CsCl-type rubidium bromide (110) (Pm-3m), 17.3 Å thin film / r²SCAN / E_surf: 0.2 J m-2
NaSi2N3 (Cmc21) / HSE06@PBE / calculated largest energy gap near the Fermi level: 5.783 eV / calculated HOMO-LUMO gap: 5.783 eV
AlBNAs (11-20) (R3m), 4.9 Å thin film / PBEsol / E_surf: 1.3 J m-2
lanthanum monoxide (110) (Fm-3m), 10.8 Å thin film / RPBE / density of states within about 0.2 eV of the Fermi energy: 0.583 states/eV per atom
Cd2HgSeTe2 (11-20) (P3m1), 9.0 Å thin film / HSE06 / calculated band gap: 1.8 eV
blue gold (AuIn2), Si dopant on an In site, 1 out of 16 / r²SCAN / substitution energy E_sub: 1.2 eV
SiGe (P21/m), neutral antisite Si on the Ge sublattice (next to 1 Ge and 3 Si), +2% biaxial strain in the (001) plane (cubic {110}), 64-atom supercell, Ge-rich conditions / PET-OMat-S (machine-learned potential) / formation energy E_f: 0.0 eV
Pb6SeTe5 (P-1) / PBE / lattice parameter a: 4.598 Å / b-axis lattice constant: 7.963 Å / c: 12.16 Å
SiGeN2O (P21), In dopant on a Ge site, 1 out of 6 / PBE / lattice parameter a: 5.486 Å / b-axis lattice constant: 5.077 Å / c: 5.510 Å / average distance from the dopant site to its 4 nearest neighbors: 2.083 Å / per-atom volume change ΔV/V0: 3.536 %
Ti2SnGeO8 (P-1) / GW (G0W0@PBE) / calculated band gap: 3.1 eV
barium lead tin oxide Ba2PbSnO6 (C2/m) / PBE+D3 / calculated largest energy gap near the Fermi level: 0.886 eV / calculated HOMO-LUMO gap: 0.339 eV
In2GaAlO6 (R3), neutral In vacancy (site 1 of 2), 40-atom cell / PBEsol / average nearest-neighbor outward relaxation at the defect site: 0.111 Å / displacement d_max of the most displaced host atom: 0.212 Å